Crystal, Symmetry, System, Method, Remark, Result
isolated In atom on a suspended pristine 1H-WSe₂ monolayer, -, -, HSE06+rVV10 on r2SCAN+rVV10 geometries, the same calculation in r2SCAN+rVV10 missed its lab check, "adsorption energy at the most stable site, relative to the isolated atom (positive = bound) 0.88 eV; relative energy of the permeation transition state (reference: isolated atom) 4.33 eV"
Si(111) with one F on each top Si atom, -, "etch step (*Si)3Si• + CHF3(g) → (*Si)3SiF + CHF2(g) (the dangling bond taking F from CHF3), 1.15 nm² cell", r2SCAN+rVV10, -, "silicon-fluorine distance in the transition-state geometry, for the bond that forms 1.92 angstrom; fluorine-carbon distance in the transition-state geometry, for the bond that breaks 1.74 angstrom; lower limit of the imaginary vibrational frequency at the transition state 603 1/cm"
amorphous InGaZnO4 of low density (5.53 g/cm³), -, "O atom (bonded to 1 In, 1 Ga and 1 Zn; 3.20 Å from the defect) at an O vacancy holding two H (charge +2; as one H on metal and a hydroxyl; the missing O was bonded to 1 In, 1 Ga and 1 Zn; nearest metals Zn at 1.9 Å, In at 2.1 Å, Ga at 2.7 Å, Zn at 3.4 Å and Zn at 3.4 Å)", HSE06 on r2SCAN geometries, such values missed their lab check; a learned potential made the glass, electric quadrupole coupling constant C_Q of the O-17 nucleus 5.90 MHz
adsorbate-free Ru (0001) facet, -, "surface Ru atom (bonded to 9 Ru, and to O and C of the adsorbate; level with the adsorbate-free surface's top heavy atom; one of 3 alike) beside intact adsorbed W(CO)6, coverage 0.99 per nm²", PBEsol ΔSCF on r2SCAN+rVV10 geometries, "its lab check passed, but had no case like this; at best metastable, as a reacted form is lower", "Ru 3d5/2 binding energy (referenced to the Fermi level, calibrated to one measured line) 279.89 eV; Ru 3d5/2 CLS relative to the substrate component -0.10 eV"
PhSH adsorbed on bare β-Mo2N(001), -, "coverage 0.69 per nm², reacted: split into C6H5S (on Mo) and H (on Mo), 1 S-H bond opened", vdW-DF2, "the same calculation in r2SCAN+rVV10 missed its lab check; the surface is metastable, as it has a lower form; other products may be lower", "reaction energy for chemisorption from the gas, with reaction at the surface (negative = exothermic) -2.40 eV"
bare TiN(100) surface, -, "reaction Ru(PhEt)(Et-chd) → Ru(PhEt)* + Et-chd* (Ru(PhEt)(Et-chd) = (1-ethyl-1,4-cyclohexadiene)(ethylbenzene)ruthenium) at a full inhibitor layer of acetylacetone (enol) (bound by Hacac → C5H7O2* + ½ H2; 3.4 per nm²), 1.78 nm² cell, gas at 10 Pa", transition-state theory on rev-vdW-DF2//r2SCAN+rVV10, "not checked against measurements; a surface atom is drawn up, over an unknown barrier; from a constrained structure, not a true saddle; its electronic state is in doubt; with estimated vibrations", "log10 k_fwd (k_fwd in s⁻¹, adsorbed reactant) at 250 °C -54.3"
isolated neutral Cu–Ta atom pair, -, "lowest electronic state found, head-on collision, by centre-of-mass energy", scalar-relativistic MP2, "not checked against measurements; lacks spin-orbit coupling, which matters here; less sure, as one determinant describes the pair poorly", apsis of the collision at 30 eV 1.309 angstrom; apsis of the collision at 100 eV 1.069 angstrom
single In atom on freestanding 1H-MoTe₂ monolayer with one Te vacancy in the top Te layer, -, where it lands from below, r2SCAN+rVV10, this method missed its lab check, "z − z_mid, with z_mid the mid-plane of the sheet -4.09 angstrom"
a shorted capacitor of polar (Pca21) Hf0.5Zr0.5O2 (001) between Ti-ended TiN(111) electrodes, -, "8 cation planes thick, ordered alloy, at +2% biaxial strain, rock-salt TiN strained to fit the film, abrupt single-domain model, polarization counted from cubic fluorite", PBEsol on r2SCAN+rVV10 geometries, "not checked against measurements; a band edge is near the Fermi level in r2SCAN+rVV10, so carriers may spill into the film", "E_⊥ in the film (normal to the film plane, negative if opposing P) -2.2 MV/cm"
(101) surface of α-cristobalite SiO₂ with a single-silanol density of 4.9 nm⁻², -, "C atom (in C6H16NSi; bonded to 3 H and Si; one of 2 alike) of the adsorbed product of the step O-H* + SiMe3(NEt2) → O-SiMe2(NEt2)* + CH4, coverage 0.61 per nm²", HSE06 ΔSCF on r2SCAN+rVV10 geometries, "its lab check passed, but had no case like this; the product may have lower forms", C 1s core-electron binding energy (CEBE) from the adsorbate-free substrate's vacuum level on a scale anchored to one measured line 289.97 eV
"Mo_S in freestanding 1L MoS₂ (2H phase, biaxial strain ε = +4%)", -, -, r2SCAN+rVV10 with spin–orbit coupling, such values missed their lab check, transition level ε(+1/0) measured from the VBM -0.26 eV; transition level ε(+1/0) measured down from the CBM 1.14 eV; (+1/0) charge transition level relative to the vacuum level -6.16 eV; transition level ε(0/−1) measured from the VBM 0.90 eV; transition level ε(0/−1) measured down from the CBM -0.03 eV; (0/-1) charge transition level relative to the vacuum level -5.00 eV
dissociation of adsorbed SiCl₂F₂ into adsorbed SiClF₂ and Cl on the Ni/Si-terminated NiSi(111) surface, -, -, harmonic transition-state theory on RPBE//rev-vdW-DF2, "the reactant is unbound in this method, so this means little", log10 of the rate constant of the forward reaction in s⁻¹ at 200 °C 4.5; log10 of the rate constant of the forward reaction in s⁻¹ at 300 °C 5.8; log10 of the rate constant of the forward reaction in s⁻¹ at 400 °C 6.8
the gas-phase abstraction AlH(CH3)2 + H → Al(CH3)2 + H2, -, -, transition-state theory with Eckart tunneling on PBE0-D3(BJ)//ωB97X-D3(BJ), "in ωB97M-V at 300 °C it's limited by collisions, so only an upper bound; overstated, as the saddle lies below the reactants", "log10 k at 100 °C (high-pressure limit, k in cm³ molecule⁻¹ s⁻¹) -8.7; log10 k at 200 °C (high-pressure limit, k in cm³ molecule⁻¹ s⁻¹) -8.6; log10 k at 300 °C (high-pressure limit, k in cm³ molecule⁻¹ s⁻¹) -8.6; log10 k at 400 °C (high-pressure limit, k in cm³ molecule⁻¹ s⁻¹) -8.6"
SiFN(CH₃)₂_ads → SiN(CH₃)₂_ads + F_ads on silicon-terminated CoSi₂(111), -, -, harmonic transition-state theory on optB88-vdW//rev-vdW-DF2, the same calculation in rev-vdW-DF2 missed its lab check on barriers, log10 of the rate constant of the forward reaction in s⁻¹ at 200 °C 5.2; log10 of the rate constant of the forward reaction in s⁻¹ at 300 °C 6.7; log10 of the rate constant of the forward reaction in s⁻¹ at 400 °C 7.8; log10 of the reverse reaction rate per site in s⁻¹ at unit coverages and 300 °C 9.7
P42/nmc tetragonal HfO₂ containing 25% tin on the metal sites, -, "stress-free, one quasi-random Hf24Sn8O64 cell", DFT (r2SCAN), "not checked against measurements; the tetragonal cell is distorted, and is tetragonal only on average", mean optical dielectric constant 4.58
bilayer of H-WSTe (Te-W-S from the bottom) on MoSe2 in AbA AcA stacking, -, "sites lettered from the bottom, anions in capitals, strained to a common lattice", HSE06-D3(BJ) on r2SCAN+rVV10 geometries, "not checked against measurements; sensitive to the layer spacing, which this method didn't relax", energy measured from that of the AbA BaB registry 155.34 meV per unit cell
2×1-reconstructed (100) face of germanium with each row consisting of identically oriented OH–Ge–Ge–H dimers, -, "band of the antisymmetric Hf-N stretch of N bonded to two C and Hf (mixed with the rock of CH3 bonded to N; one mode per cell) at the reacting site after the step O-H* + Hf(NMe2)4 → O-Hf(NMe2)3* + HNMe2, 1.3 nm² cell", DFT (PBEsol), "not checked against measurements; the product may have lower forms; rough, from few k-points", "infrared intensity per cell, sum of the two in-plane polarizations 71 km/mol"
clean C54-TiSi₂(001) surface, -, "reaction HfCl4 → HfCl3* + Cl* at a full inhibitor layer of acetic acid (bound by AcOH → C2H3O2* + H*; 3.2 per nm²), 1.57 nm² cell, gas at 10 Pa", transition-state theory on optB88-vdW//r2SCAN+rVV10, "not checked against measurements; from a constrained structure, not a true saddle; the slab has a lower form; with estimated vibrations", "activation energy for reaction out of the adsorbed state from the Arrhenius equation at 250 °C 0.55 eV; log10 k_fwd (k_fwd in s⁻¹, adsorbed reactant) at 250 °C 7.8; log10(k_−1/s⁻¹) for the reverse step at 250 °C 10.0; log10 of the forward rate per site in s⁻¹ at 250 °C, ignoring the reverse reaction 4.1"
monoclinic HfO2, P21/c, "La on Hf's site, charge 0, spin 1/2, about C1 symmetry, nucleus: Hf with 7 O at 2.02 to 2.46 Å, 2.04 Å from the atom with the most spin", PBEsol on HSE06 geometries, -, site spin magnetisation (Voronoi-cell integration) -0.009 electrons
"aqueous reaction SiF₃-N(SiH₃)₂ + H₂F₃⁻ (Si–N scission, SiN_x cluster model)", -, "3 further explicit waters, etchant at 1 mol/L, associative path", ωB97M-V/SMD//B3LYP-D4, this method missed its lab check, "free energy of the pre-reaction complex with respect to the isolated reactants at 25 °C 25.5 kJ mol⁻¹; first transition-state free energy referenced to the reactants at infinite separation (silicon–fluorine bond formation, 25 °C) 26.2 kJ mol⁻¹; Gibbs energy change from the separated reactants to the first intermediate (adduct) at 25 °C -18.9 kJ mol⁻¹; ΔG_TS2 (Si-F bond forming + H transfer, T = 25 °C, relative to the free reactants) 4.5 kJ mol⁻¹; Gibbs free energy of the second intermediate (adduct) relative to the separated reactants at 25 °C -12.1 kJ mol⁻¹; TS3 Gibbs energy vs. free reactants (3 H transfers, 25 °C) 3.8 kJ mol⁻¹"
a free-standing (001) film of 6 cation layers cut from tetragonal (P42/nmc) ZrO2, -, "indexed on a 3.6 × 3.6 × 5.2 Å cell, 2×1 cell, bare", r2SCAN+rVV10, not checked against measurements, "effective co-ordination number of cation layer 1, counting inwards from each face and averaging the two 4.6; effective co-ordination number of cation layer 2, counting inwards from each face and averaging the two 5.8; effective co-ordination number of cation layer 3, counting inwards from each face and averaging the two 6.2"
GaMe3 adsorbed on bare Ti(0001), -, "coverage 0.84 per nm², intact", r2SCAN+rVV10, "the slab's magnetism is unchecked; the slab's magnetism is probably much exaggerated; at best metastable, as a reacted form is lower in r2SCAN+rVV10", minimum Ga-Ti distance between adsorbate Ga and surface Ti 2.64 angstrom; minimum C-Ti distance between adsorbate C and surface Ti 2.10 angstrom; minimum H-Ti distance between adsorbate H and surface Ti 2.09 angstrom; largest change in Ga-C bond length on adsorption 0.253 angstrom; largest change in C-H bond length on adsorption 0.037 angstrom
dissociation of an isolated SbHF₂ molecule into SbHF and F⁻ upon capture of a free electron, -, -, PBE0-D3(BJ)//ωB97X-D3(BJ), not checked against measurements, minimum energy thermochemically required for the reaction at 0 K 1.28 eV
iridium, -, "Ir-vacancy-assisted migration of Ir-site Ti, path: the lowest for long-range travel", RPBE, a rival form or path lies close; the same calculation in PBEsol missed its lab check, "lowest eigenvalue of the saddle-point elastic dipole tensor relative to the orientation-averaged ground state (positive for lattice expansion) -1.9 eV; ΔP_2 (ΔP_1 ≤ ΔP_2 ≤ ΔP_3), principal values of the saddle-point elastic dipole minus the orientation-averaged ground-state dipole, positive = expansive 5.7 eV; largest principal value of the saddle-point elastic dipole tensor relative to the orientationally averaged ground-state dipole tensor (positive for lattice expansion) 18.6 eV"
gaseous SF6, -, name: sulfur hexafluoride, binary-encounter-Bethe (BEB) theory on Hartree-Fock orbitals with an ωB97M-V threshold, not checked against measurements; its ionization threshold is unsure, "k_ion (Maxwellian electrons, k_BT = 2 eV) 7.5e-18 m³/s; k_ion (Maxwellian electrons, k_BT = 3 eV) 1.6e-16 m³/s; k_ion (Maxwellian electrons, k_BT = 5 eV) 2.3e-15 m³/s; k_ion (Maxwellian electrons, k_BT = 10 eV) 2.4e-14 m³/s"
Sn solute at the Σ5(210)[001] STGB in bcc Mo, -, "substituting on the most open Mo site, one solute atom per 0.89 nm²", DFT (r2SCAN), this method missed its lab check, "solute binding energy relative to a substitutional site in bulk Mo, negative if bound -0.92 eV"
the gas-phase dissociative ionization e⁻ + Al(NMe3) → Al + NMe3⁺ + 2 e⁻, -, -, ωB97M-V//ωB97X-D3(BJ), not checked against measurements, minimum energy thermochemically required for the reaction at 0 K 8.29 eV
"Y+Ta co-substituted HfO₂ with the tetragonal P42/nmc structure (cation-site fractions: 6.25% Y, 6.25% Ta)", -, "stress-free, one quasi-random Hf28Y2Ta2O64 cell", DFT (PBEsol), "not checked against measurements; the tetragonal cell is distorted, and is tetragonal only on average", short lattice constant of the pseudocubic cell 5.068 angstrom; intermediate-length cell edge in the pseudocubic setting 5.069 angstrom; longest edge of the pseudocubic cell 5.178 angstrom
amorphous In-Ga oxide (In:Ga = 3:1), -, "O atom (bonded to 4 In and 1 Ga at 2.15 to 2.51 Å), defect-free, quenched sample 4", r2SCAN with semicore states, such values missed their lab check; a learned potential made the glass, electric quadrupole coupling constant C_Q of the O-17 nucleus 2.12 MHz
one extra H2O molecule (intact or dissociated into two OH groups) in amorphous In-Ga-Zn-O (In:Ga:Zn = 3:1:1), -, "at a site beside a void where it rests at charge 0 as two hydroxyls, with O bonded to In at 2.15 Å, In at 2.18 Å, Zn at 2.24 Å, and O bonded to In at 2.12 Å, In at 2.29 Å, Fermi level at the conduction band minimum, against water vapour", DD-PBE0, "a learned potential made the glass; not checked against measurements, and a related check on crystals missed; without dispersion; one site in one model", charged-state formation energy (q = 0) -1.17 eV
polar Pca2₁ phase of Hf₀.₅Zr₀.₅O₂ with 6.25 cat.% Ti, -, "(111) film at -2% biaxial strain, one quasi-random Hf15Zr15Ti2O64 cell, uniform polarization reversal with oxygen crossing the cation planes, through Pbcm", DFT (PBEsol), the same calculation in r2SCAN+rVV10 missed its lab check; real films switch at far lower fields, "intrinsic coercive field from the maximum slope of the switching path, forward 15.1 MV/cm; theoretical intrinsic coercivity from the steepest slope of the polarization-reversal path, backward 14.6 MV/cm"
amorphous Si₃N₄ surface with 4.3 NH₂ nm⁻² and 4.3 NH nm⁻², -, "reaction N-H* + GeH4 → N-GeH3* + H2, 1.16 nm² cell, gas at 10 Pa", transition-state theory on optB88-vdW//r2SCAN+rVV10, r2SCAN+rVV10 missed its lab check on sticking probabilities; its edge-sharing tetrahedra may be unusually reactive; one patch of a glass that a learned potential made; the slab has a lower form, "activation energy for reaction out of the adsorbed state from the Arrhenius equation at 250 °C 1.83 eV; log10 k_fwd (k_fwd in s⁻¹, adsorbed reactant) at 250 °C -6.4; log10(k_−1/s⁻¹) for the reverse step at 250 °C -6.7; log10 of the reactive sticking probability at 250 °C -18.2"